orthorhombic Ba$_2$As$_2$O$_7$ (#74) was studied in GGA-PBEsol, where its polycrystalline transverse sound velocity equals 3.498 km s⁻¹ and its elastic-constant Debye temperature T$_D$ equals 492.1 K.